Simulation summary

Task: estimate the r2SCAN result for a Zn atom (neighbours O at 1.85, 1.90 and 2.00 Å; nearest metal Zn at 3.00 Å; 2.04 Å from the defect) at an O vacancy (charge +2; the missing O was bonded to 1 Ga and 2 Zn; nearest metals Zn at 2.0 Å, Zn at 2.0 Å, Ga at 2.6 Å, Ga at 2.9 Å and In at 3.7 Å) in InGaZnO₄ (amorphous) (remark: such values missed their lab check; a learned potential made the glass; includes a lasting rearrangement of the glass).
Answer: C_Q(⁶⁷Zn) 48.3 MHz and EFG asymmetry parameter η 0.57